Calculated properties

Formula	Symmetry	Functional	Result
Sn3As2Te2S4	R-3m	r2SCAN+rVV10	electron effective mass 0.20 electron masses
CaTiN2	P4/nmm	DFT (r2SCAN)	distance to the next valence band 0.00 eV